Simulation summary

Compound; Case; Theory; Remark; Result
isolated slab with 8 metal-atom layers built from bulk P21/c Hf0.5Zr0.5O2 in the (011) orientation; alternating Hf and Zr planes, +3% biaxial strain, clean surfaces; r2SCAN+rVV10; not checked against measurements; "mean Bader charge of the cations in cation layer 7 from the higher-vacuum-level face 2.66 e; mean Bader charge of the cations in cation layer 8 from the higher-vacuum-level face 2.59 e"
substrate-free ZrO2 film with a thickness of 7 cation layers, cut parallel to the (101) plane of the polar Pca21 crystal; bulk P ∥ c, clean slab; r2SCAN+rVV10; "not checked against measurements; it may have no barrier to the lower form; only metastable"; average cation Bader charge in cation layer 7 (counted from the positive polar surface) 2.60 e